r2SCAN run on HfAlB₄ [#191], superlattice period 1 + 1 finished: resistivity at 300 K = 11.0 μΩ cm